Calculated properties

Formula & Symmetry & System & Method & Result \\
\hline
rhombohedral HgZnSSe & R3m & (11-20) face, 4.1 Å thick & DFT-r2SCAN & ionization potential 5.90 eV \\
orthorhombic B$_{3}$N$_{2}$As & Imm2 & (100) face, 7.1 Å thick & DFT-PBE & mean nearest-neighbour distance 1.627 Å; height difference between the highest and lowest nuclei in the film 6.680 Å; smallest interatomic separation 1.472 Å \\
monoclinic AgS & C2/c & - & PW91 & calculated band gap 0.00 eV \\
hexagonal TaNbC$_{2}$ & P-6m2 & - & PET-OMAD-S (machine-learned potential) & bulk modulus K 265 GPa \\